[rev-vdW-DF2] monoclinic As3 Br2 Cl1 Mn2 P2 in No. 8: V/N = 22.1 Å³ per atom
[PBEsol] orthorhombic ordered In0.4Al0.6P in No. 44, (100) surface plane, 6.0 Å film: E_vac − E_VBM = 5.46 eV
[optB86b-vdW] epsilon-GaTe, nanosheet, 3 layers: electron affinity = 4.15 eV
[LAK] Al2GeSiO7 in Cm, (010) surface, 11.8 Å film: electron affinity = 3.86 eV
[PBE] YAuZn4 in P6/mmm: formation energy from the elements = -0.35 eV/atom
[PBE] orthorhombic Ge4 Si2 Ta3 in No. 21 (remark: doubtful: it includes the strain energy of another functional's geometry): formation energy from the elements = -0.28 eV/atom
[LDA] cubic Ni in No. 225, Zn at a substitutional site, 6.25% Zn: density of states within about 0.4 eV of the Fermi energy = 1.507 states/eV per atom, degree of spin polarisation around EF = -49.78 %, cell spin magnetic moment = 7.416 μB, maximum local spin moment = 0.497 μB
[PBEsol] Cu2Al3 in P-3m1: formation energy from the elements = -0.18 eV/atom
[SevenNet-0 (machine-learned potential)] orthorhombic ordered Ga0.25Al0.75N in No. 26, Zn incorporated on the Al sublattice (site 1 of 3), 1 in 12: substitutional energy = 3.79 eV
[r2SCAN+rVV10] Na4SrCaV8O24 in P422 (remark: doubtful: it includes the strain energy of another functional's geometry): ΔE_mix vs. P4/nbm Na2SrV4O12 and P4/nbm Na2CaV4O12 = 0.873 meV per atom
[PBEsol] Y2Al3SnSi in Cm, In substituting for Sn, 1 in 4: density of states within about 0.4 eV of the Fermi energy = 0.326 states/eV per atom
[PET-OMAD-S (machine-learned potential)] tetragonal C1 N1 Ti2 in No. 123: bulk modulus B = 259 GPa
[PET-OMAD-S (machine-learned potential)] orthorhombic Cd2 Hg1 S1 Se2 in No. 44, (100) surface plane, 4.3 Å film: specific surface energy = 0.26 J m⁻²
[PBEsol] rhombohedral C1 In2 Te1 in No. 160, Cl incorporated on the Te sublattice, 1 in 7: a-axis lattice constant = 3.910 Å, length of lattice vector c = 21.86 Å, avg. dopant–NN distance (4 neighbors) = 2.889 Å, relative change in mean atomic volume = -1.097 %
[PBE] Al3AsSb2 in P3m1, (11-20) surface, 6.4 Å film: E_vac − E_VBM = 4.89 eV
[PBEsol] monoclinic O4 Ti1 W1 in No. 8, Nb incorporated on the W sublattice (site 1 of 2), 16.7% Nb: a-axis lattice constant = 12.19 Å, unit cell dimension b = 3.902 Å, length of lattice vector c = 6.524 Å, avg. dopant–NN distance (6 neighbors) = 2.035 Å, relative change in mean atomic volume = 1.493 %
[PBE] Mg2TiGeO6 in R3: speed of sound (longitudinal, polycrystalline) = 8.014 km s⁻¹, polycrystalline shear wave velocity = 4.427 km s⁻¹, Debye temperature ΘD from the average sound velocity = 674.7 K
[r2SCAN] monoclinic C5 Hf2 Ta3 in No. 12, neutral Ta vacancy (site 2 of 2), 30-atom cell: average nearest-neighbor outward relaxation at the defect site = 0.051 Å, maximum host-atom displacement = 0.073 Å
[PBE] trigonal C1 Cr1 Mo1 N1 in No. 156, (11-20) surface plane, 8.4 Å film (remark: doubtful): average distance from each atom to its closest neighbor = 1.988 Å, film thickness (nucleus to nucleus) = 6.946 Å, smallest interatomic separation = 1.861 Å
[HSE06@PBE] trigonal C2 Hf1 Si1 in No. 156, (11-20) surface plane, 8.4 Å film: calculated smallest direct gap = 2.092 eV
[HSE06@PBE] monoclinic Ba1 S2 in No. 15, (010) surface plane, 9.6 Å film: E_vac − E_VBM = 5.02 eV
[PBEsol] rhombohedral Al1 Cd1 In1 O4 in No. 160: V/N = 12.2 Å³ per atom
[PBE+D3(BJ)] trigonal Mo1 S4 V1 in No. 164, neutral S vacancy (site 4 of 4), 48-atom cell: density of states within about 0.4 eV of the Fermi energy = 0.313 states/eV per atom, degree of spin polarisation around EF = -16.88 %, cell spin magnetic moment = 6.165 μB, maximum local spin moment = 0.640 μB
[PBEsol] trigonal Al1 Ga1 N1 P1 in No. 156, (11-20) surface plane, 8.6 Å film: E_vac − E_VBM = 4.99 eV